compound; symmetry; functional; average volume per atom [Å3/atom]
Cs3NaPb2F9; P-3m1; r2SCAN meta-GGA; 20.0
LaPd8Bi2; Immm; r2SCAN meta-GGA; 18.9